| Crystal | Symmetry | Case | Functional | Remark | Result |
|---|---|---|---|---|---|
| CdNaRbO2 | C2/c | - | SCAN+rVV10 | - | reciprocal of the direction-averaged inverse hole effective mass 1.361 m0 |
| PdPtZrMg | F-43m | neutral Pd_Pt, 32-atom cell, from the pure elements | DFT (r2SCAN) | - | formation energy E_f 0.77 eV |
| Ba4SbS2 | P21/m | neutral Ba_i, 28-atom cell | HISS | - | density of electronic states g(E) within roughly 0.4 eV on either side of the Fermi level 0.422 states/eV per atom |
| BiScK2Te4 | P2/m | Pb_Bi, 1 in 4 | DFT (PBEsol) | - | calculated largest spacing between adjacent energy levels near the Fermi level 1.290 eV; calculated energy gap between occupied and unoccupied states 0.000 eV |
| (11-20)-oriented ZnNiLa2O6 surface | R-3 | 8.2 Å film | DFT (PBEsol) | - | valence band maximum below the vacuum level 6.05 eV |
| (10-11)-oriented Ni3Rh2 surface | R-3m | 8.9 Å film | DFT (r2SCAN) | doubtful | surface energy per unit area 2.39 J m-2 |
| Sr3Ru4Sn4 | I-42m | neutral Sn vacancy, 33-atom cell | DFT (PBEsol) | - | density of electronic states g(E) within roughly 0.4 eV on either side of the Fermi level 0.728 states/eV per atom |
| InCu4Pd | F-43m | neutral Pd_In, 24-atom cell | rev-vdW-DF2 | - | density of electronic states g(E) within roughly 0.4 eV on either side of the Fermi level 0.388 states/eV per atom |
| (10-10)-oriented SnTi6Sb2 surface | P-62m | 18.6 Å film | hybrid DFT (HSE06) | - | density of electronic states g(E) within roughly 0.2 eV on either side of the Fermi level 0.464 states/eV per atom |
| Ir2LaGeSi | I4mm | - | PET-OMAD-S (machine-learned potential) | - | B0 148 GPa |
| CeCoGe | P4/nmm | (100) surface, 6.1 Å film | DFT (PBEsol) | - | average distance from each atom to its closest neighbor 2.470 angstrom; separation of the film's two opposite outermost atomic planes 4.396 angstrom; minimum distance between any two atoms 2.364 angstrom |
| Mn2LiNa3Br4Cl4 | Pm | - | DFT (LDA) | - | maximum spin magnetic moment on a single atom 4.298 Bohr magnetons |
| CuAgSc4 | P4/mmm | - | DFT (r2SCAN) | - | spin polarization P close to the Fermi level 14.19 %; maximum spin magnetic moment on a single atom 0.544 Bohr magnetons |
| L12 TiPd3 | Pm-3m | Mn substituting for Ti, 1 in 8 | hybrid DFT (HSE06) | - | density of electronic states g(E) within roughly 0.4 eV on either side of the Fermi level 0.140 states/eV per atom; spin polarization P close to the Fermi level 0.65 %; cell spin magnetic moment 4.728 Bohr magnetons; maximum spin magnetic moment on a single atom 4.548 Bohr magnetons |
| FrYS2 | R-3m | - | HISS | - | average volume per atom 29.6 Å³ per atom |
| (11-20)-oriented Ga2Ni2LaMg surface | P-3m1 | 4.2 Å film | HSE12s | - | work function Φ 3.67 eV |